DFT results

- TiAlC (#129): PET-MAD-S 1.6 (machine-learned potential) softest optical mode frequency at q = 0 (negative if unstable) 196.2 1/cm
- MgZn2S3 (#156): HSE06+BSE n_BSE(589 nm) 2.433
- MgZrZn2 (#38): BEEF-vdW E_f -0.15 eV atom⁻¹
- ordered AlP0.25As0.75 (#160), pressurized to 2 GPa: r²SCAN unit-cell parameter a 3.946 Å, unit-cell edge length c 38.67 Å, crystal density 3.475 g/cm³, ⟨d_NN⟩ 2.403 Å, shortest P–neighbor distance in the first coordination shell 2.355 Å, distance from P to its farthest first-shell neighbor 2.393 Å